Relaxed structures from a DFT study of the reaction ScCp2Cl* → Sc(cyclo[CCHCHCHCH])CpCl* + H* on Al/Sc-terminated Al3Sc(111) precovered with 2.5 (Cp) per nm²

They can include metastable forms and reference structures, such as a clean host or a free molecule. Learned potentials proposed many of the starting structures, and made any amorphous part.

A slab (Al84C25H25Sc28), relaxed in rev-vdW-DF2 with the first 56 atoms held:
162
Lattice="15.3199 0 0 -7.66 13.2674 0 0 0 27.5" pbc="T T F"
Sc 0 0 6
Al 7.66 0 6
Al 2.736 0.948 6
Al 10.396 0.948 6
Sc 5.471 1.895 6
Al 13.131 1.895 6
Al 0.547 2.843 6
Al 8.207 2.843 6
Al 3.283 3.791 6
Sc 10.943 3.791 6
Al -1.641 4.738 6
Al 6.019 4.738 6
Sc 1.094 5.686 6
Al 8.754 5.686 6
Al -3.83 6.634 6
Al 3.83 6.634 6
Al -1.094 7.581 6
Sc 6.566 7.581 6
Al 1.641 8.529 6
Al 9.301 8.529 6
Sc -3.283 9.477 6
Al 4.377 9.477 6
Al -0.547 10.424 6
Al 7.113 10.424 6
Al -5.471 11.372 6
Sc 2.189 11.372 6
Al -2.736 12.32 6
Al 4.924 12.32 6
Al 6.019 0.316 8.364
Al 13.678 0.316 8.364
Al 1.094 1.264 8.364
Sc 8.754 1.264 8.364
Al 3.83 2.211 8.364
Al 11.49 2.211 8.364
Sc -1.094 3.159 8.364
Al 6.566 3.159 8.364
Al 1.641 4.107 8.364
Al 9.301 4.107 8.364
Sc 4.377 5.054 8.364
Al 12.037 5.054 8.364
Al -0.547 6.002 8.364
Al 7.113 6.002 8.364
Al 2.189 6.95 8.364
Sc 9.848 6.95 8.364
Al -2.736 7.897 8.364
Al 4.924 7.897 8.364
Sc 0 8.845 8.364
Al 7.66 8.845 8.364
Al -4.924 9.793 8.364
Al 2.736 9.793 8.364
Al -2.189 10.74 8.364
Sc 5.471 10.74 8.364
Al 0.547 11.688 8.364
Al 8.207 11.688 8.364
Sc -4.377 12.636 8.364
Al 3.283 12.636 8.364
Sc 12.042 0.635 10.719
Al -0.554 1.618 10.747
Sc 2.191 2.531 10.721
Sc 7.655 4.418 10.699
Sc -2.184 6.324 10.723
Sc 3.282 8.224 10.701
Al -1.604 9.159 10.743
Sc 8.76 10.109 10.734
Sc -1.1 12 10.709
Al 4.383 0.643 10.833
Al 7.087 1.576 10.793
Al 9.859 2.537 10.806
Al 4.924 3.473 10.819
Al 12.566 3.476 10.796
Al 0.01 4.43 10.823
Al 2.726 5.391 10.812
Al 10.411 5.354 10.816
Al 5.477 6.342 10.82
Al 0.55 7.246 10.793
Al 8.203 7.267 10.822
Al -4.398 8.177 10.757
Al 6.035 9.148 10.806
Al 1.099 10.124 10.809
Al -3.848 11.098 10.762
Al 3.822 11.066 10.816
Al 6.539 11.975 10.754
Al -5.981 12.943 10.756
Al 1.64 12.928 10.785
Al 10.313 0.908 13.03
Al 8.202 2.781 13.043
Al -1.659 4.657 13.039
Al 1.568 8.522 13.027
Sc -3.288 9.482 13.043
Sc -7.655 13.263 13.043
Al 7.676 0.046 13.061
Al 2.68 0.879 13.148
Al 13.226 1.88 13.134
Al 3.296 3.886 13.059
Al 5.975 4.8 13.075
Al 8.815 5.703 13.074
Al 3.857 6.624 13.127
Al -1.121 7.678 13.123
Al 9.411 8.503 13.113
Al 4.437 9.515 13.06
Al -0.611 10.385 13.138
Al 7.081 10.517 13.125
Al 0.512 2.788 13.159
Al -3.839 6.664 13.204
Al -2.796 12.271 13.169
Al 4.979 12.313 13.171
Al -5.464 11.379 13.292
Sc 5.435 1.913 13.613
Sc 10.936 3.725 13.634
Sc 1.038 5.692 13.626
Sc 6.632 7.628 13.648
Sc 2.174 11.344 13.613
H 11.612 1.31 15.739
C 11.283 2.348 15.745
H -1.44 5.349 15.743
C -0.368 5.507 15.737
C 7.638 8.721 15.725
H 8.342 9.551 15.708
C 4.139 2.022 15.79
H 3.052 2.063 15.835
H 9.053 2.191 15.803
C 9.942 2.813 15.79
C 5.022 3.136 15.792
H 4.743 4.185 15.818
C 0.646 4.515 15.848
C 0.254 6.779 15.783
H 8.993 6.956 15.812
C 7.977 7.343 15.795
H -0.284 7.723 15.828
H 0.943 9.257 15.802
C 1.505 10.181 15.77
C 2.916 10.305 15.806
C 0.944 11.484 15.82
C 4.929 0.841 15.863
C 6.293 1.227 15.901
C 6.351 2.645 15.853
H 7.243 3.257 15.944
H 0.488 3.442 15.932
H 13.219 3.42 15.943
C 12.138 3.474 15.861
C 9.969 4.224 15.919
C 1.655 6.582 15.908
C 6.227 8.83 15.853
H 3.617 9.477 15.865
H 5.683 9.768 15.919
H -0.119 11.705 15.889
C 3.234 11.688 15.893
C 2.015 12.413 15.906
H 9.577 0.217 16.045
H 7.14 0.56 16.028
C 11.329 4.636 15.962
C 1.892 5.183 15.956
C 6.778 6.601 15.952
H 2.4 7.362 16.04
C 5.695 7.521 15.989
H 4.231 12.107 16.015
H -3.115 13.094 15.956
H 2.851 4.706 16.126
H 9.102 4.863 16.051
H 6.702 5.527 16.098
H 11.675 5.655 16.123
H 4.653 7.263 16.161
